Computed values

According to WC, AgCu5 (space group No. 189) has a DOS near EF (about ±0.2 eV) of 0.318 states/eV per atom.
At the r2SCAN level, MoRhP (space group P-62m) (remark: doubtful) shows an electrical resistivity at 300 K of 88.1 uOhm cm.
According to r²SCAN+D3(BJ)-ATM, RbCdInBr6 (space group No. 149) has a theoretical energy band gap of 3.26 eV.
According to r²SCAN+SOC, Zr3Hf3Ge2Si (space group No. 189) has a formation energy per atom of -0.80 eV per atom.
At the WC level, Ti4Ru (space group No. 87) shows a DOS near EF (about ±0.2 eV) of 1.358 states/eV per atom.
At the PBEsol level, ZrSnS2Se2 (space group No. 44) shows a bulk elastic modulus of 34 GPa.
At the LDA level, ordered In0.5Ga0.5Sb (space group No. 160) shows a DOS near EF (about ±0.2 eV) of 0.039 states/eV per atom.
At the PBEsol level, MgZn2Se2Te (space group No. 156) shows a V/N of 25.5 Å3/atom.
At the r²SCAN+D4 level, ordered In0.4Al0.6N (space group No. 119) shows a V/N of 12.2 Å3/atom.
At the PBEsol level, KIrS2 (space group No. 160) shows an electron effective mass of 0.42 mₑ.
According to HSE06, MgLaCuGa2 (space group I-4m2) has a DOS near EF (about ±0.2 eV) of 0.385 states/eV per atom.
According to PET-MAD-S 1.6 (machine-learned potential), MgSnF6 (space group No. 148) has a formation energy per atom of -2.80 eV per atom.
At the LDA level, Cd2CoSn (space group P63/mmc) (remark: doubtful: it includes the strain energy of another functional's geometry) shows a formation energy per atom of 0.11 eV per atom.
At the PBEsol level, Na2SnH6 (space group No. 225) shows a bulk elastic modulus of 19 GPa.
At the DD-r²SCANH level, Sr4N2Se (space group No. 63) (keeping the Ca4N2Se lattice) shows a theoretical energy band gap of 1.69 eV.
At the PBEsol level, In2Al3As3P2 (space group No. 160) ((0001)-plane biaxial strain: -0.5%) shows a theoretical direct band gap of 1.310 eV.